Computed values

TaVN$_{2}$ [P$\bar{6}$] by DFT (PBEsol) -> formation energy -1.3 eV per atom
AuYO$_{2}$ [P4mm] by r2SCAN meta-GGA (remark: doubtful: it includes the strain energy of another functional's geometry) -> formation energy -1.7 eV per atom
Pb$_{3}$C$_{2}$Ge [P3m1] by DFT-LDA (remark: doubtful: it includes the strain energy of another functional's geometry) -> formation energy 1.2 eV per atom
NiCuSnBi [P3m1] by PET-OMat-S (machine-learned potential) -> formation energy 0.0 eV per atom
Pd$_{4}$FePt$_{3}$ [I4/mmm] by DFT (PBE) (remark: doubtful: it includes the strain energy of another functional's geometry) -> formation energy -0.1 eV per atom
Sc$_{2}$Co$_{3}$As$_{4}$ [I4/mmm] by DFT (PBE) -> formation energy -0.7 eV per atom
SrPbTi$_{2}$O$_{6}$ [Amm2] by BLYP (remark: doubtful: it includes the strain energy of another functional's geometry) -> formation energy -2.9 eV per atom
Pt3PdGeSi3 [Pm] by DFT (PBEsol) -> formation energy -0.7 eV per atom